Within DFT-HSE06, Ga incorporated on the Al sublattice next to an O self-interstitial (Ga_Al–O_i) in alpha-aluminium oxide (charge -1, spin 1/2, about C1 symmetry, nucleus: O with 4 Al at 1.83 to 1.99 Å, 2.18 Å from the atom with the most spin) (remark: this charge is never the stable one) is found to have an oxygen-17 hyperfine interaction tensor eigenvalue closest to zero of -20.0 MHz, an intermediate-magnitude principal value of the ¹⁷O hyperfine tensor of -20.1 MHz, a ¹⁷O HFC principal value A_ii (greatest in magnitude) of -41.1 MHz and a core-polarisation term of the isotropic ¹⁷O HFCC of 5.22 MHz.
Within DFT-HSE06, Sc on Hf's site next to interstitial Cu in monoclinic HfO2 [P21/c] (charge +1, spin 1/2, about C1 symmetry, nucleus: O with 1 Cu at 1.93 Å and 3 Hf at 2.15 to 2.21 Å, 1.93 Å from the atom with the most spin) is found to have an oxygen-17 hyperfine interaction tensor eigenvalue closest to zero of -24.8 MHz, an intermediate-magnitude principal value of the ¹⁷O hyperfine tensor of -25.0 MHz, a ¹⁷O HFC principal value A_ii (greatest in magnitude) of -71.8 MHz and a core-polarisation term of the isotropic ¹⁷O HFCC of 12.4 MHz.